Calculated properties

Task: estimate the DFT-LDA result for a sheet of TiCrBr3Cl3.
Answer: magnetic moment per atom 0.5 μB per atom

Q: What does PBE+rVV10L give for TiInO3 (R3c)?
A: The magnetic moment per atom is 0.1 μB per atom.

Task: estimate the DFT (PBEsol) result for the (001) Fe surface (Fm-3m) (t_film = 3.4 Å).
Answer: magnetic moment per atom 2.6 μB per atom

Q: What does DFT (PBEsol) give for a slab model of the (110) surface of CdO (about 9 Å thick, with nickel in place of the outermost cadmium)?
A: The magnetic moment per atom is 0.2 μB per atom.